First-principles data

the Σ85 (920)[001] symmetric tilt grain boundary in fcc Rh | r2SCAN (remark: not checked against measurements) | work of separation 3.91 J/m²
the aqueous oxidation of the Si-Ge bond of SiH(SiH3)2-GeH3 (a cluster model of SiGe) by H2O2, 3 further explicit waters, etchant at 1 mol/L, multistep oxidation | ωB97M-V/C-PCM//B3LYP-D4 (remark: this method missed its lab check; in ωB97M-V/SMD it lies below a neighboring minimum, so is no barrier from that side) | Gibbs energy of the first transition state relative to the separated reactants (Si-O forms and 2 H transfers, 25 °C) 107.8 kJ/mol
Si(100)-(2×1):Br with one Br on each dimer atom, etch step (*Si)2(*SiBr)SiBr → the surface without it + SiBr2(g) (SiBr2 leaving, with its neighbour's Br), 1.18 nm^2 surface supercell | HSE06-D3(BJ)//r²SCAN+rVV10 (remark: r2SCAN+rVV10 missed its lab check on desorption; for the first to leave a perfect terrace; other bonds change too) | reaction energy (to the separated products) 5.90 eV
amorphous InGaZnO_x (In/Ga/Zn molar ratio 5/1/3), O atom (bonded to 2 In and 2 Zn at 1.93 to 2.20 Å), no defects, quench #2 | r²SCAN with semicore states (remark: such values missed their lab check; a learned potential made the glass) | quadrupole coupling C_Q of ¹⁷O -3.54 MHz
clean ruthenium (0001) surface, tetrakis(tert-butoxo)hafnium adsorbed on a full inhibitor layer of ethanol (bound by EtOH → C2H5O* + ½ H2; 5.7 per nm²), less one molecule per cell,, at a gas pressure of 10 Pa, in a 1.57 nm² simulation cell | transition-state theory on rev-vdW-DF2//r²SCAN+rVV10 (remark: not checked against measurements; with estimated vibrations) | log10 of the equilibrium fractional coverage by the intact molecule, ignoring reactions (250 °C) -10.7
bare Cu(111) substrate, ordered monolayer of the thiol C6H6S (R-SH → RS* + ½ H2, R = phenyl), coverage 5.21 molecules nm⁻², 2 per surface cell | rev-vdW-DF2 (remark: this kind of calculation missed its lab check; without the metal adatoms that real thiolates bind) | monolayer thickness (from the uncoated surface's top atom to the molecules', not counting H) 6.0 Å
amorphous In-Ga-Zn oxide (In:Ga:Zn = 3:1:2), O atom (of a hydroxyl; neighbours In at 2.21 Å (which has 6 O), In at 2.21 Å (5 O), In at 2.21 Å (6 O); H at 0.999 Å; 1.0 Å from the defect) at interstitial H (charge +1; as a hydroxyl; nearest metals Ga at 2.4 Å, In at 2.6 Å, In at 2.6 Å, Zn at 2.7 Å and In at 2.8 Å), 1 eV broadening, energy scale calibrated to ZnO's measured peak | r²SCAN with half a core hole (remark: such values missed their lab check; a learned potential made the glass) | onset of the O K-edge absorption (where the cross-section reaches 0.25 Mb) 533.09 eV | centroid of the O K-edge absorption (over 528 to 548 eV) 540.17 eV | peak energy of the O K-edge absorption (1st of 2 peaks) 535.0 eV | peak energy of the O K-edge absorption (2nd of 2 peaks) 540.8 eV
amorphous InGaZnO_x (In/Ga/Zn molar ratio 1/1/4), Zn atom (neighbours O at 1.96, 2.01 and 2.06 Å; H at 1.65 Å; nearest metal Zn at 2.91 Å; 1.65 Å from the defect) at interstitial H (charge -1; as H on metal; nearest metals Zn at 1.6 Å, Zn at 1.9 Å, Zn at 2.6 Å, Zn at 2.8 Å and Zn at 2.9 Å) | LAK ΔSCF on r²SCAN geometries (remark: not checked against measurements; a learned potential made the glass; usually not the lowest form at this charge; includes a lasting rearrangement of the glass; without the cell's charged background, about 0.2 eV higher per unit of positive charge) | core-level Zn 2p binding-energy shift (relative to its element's mean in the defect-free film) 0.25 eV
free-standing (100)-cut membrane of rutile-structured GeO2 (P42/mnm) comprising 6 cationic layers, unpassivated | HSE06 on r²SCAN+rVV10 geometries (remark: not checked against measurements; the k-mesh can miss a band edge) | electron affinity (from the bulk band edge, mean of both faces) 5.84 eV
AlH(acac) adsorbed on the Co(0001) surface, acac: acetylacetonate | optB88-vdW//rev-vdW-DF2 (remark: the same calculation in rev-vdW-DF2 missed its lab check) | formation energy (against Al(s), CH4(g), H2O(g) and H2(g)) 1.64 eV
rutile phase of TiO2, (111) film at +3% biaxial strain, space group Cc, the ideal rutile cell's axes a ≤ b, single domain at 0 K and fixed strain | PBEsol (remark: the same calculation in r2SCAN+rVV10 missed its lab check; functionals disagree on how polar it is; the cell is polar, so this may be a frozen ferroelectric's response; r2SCAN+rVV10 missed a lab check of how strain shifts anatase's soft mode; undoped rutile TiO2 comes out much too soft) | polarization induced by 1 MV/cm (normal to the film, in the softer sense) 23.16 μC/cm² | energy density stored at 1 MV/cm (normal to the film, in the softer sense) 11.45 J/cm³
amorphous Ga-Zn oxide (Ga:Zn = 1:5), Ga atom (bonded to 4 O at 1.78 to 1.96 Å), defect-free, quenched sample 1 | r²SCAN with semicore states (remark: such values missed their lab check; a learned potential made the glass) | quadrupole coupling C_Q of ⁷¹Ga 30.6 MHz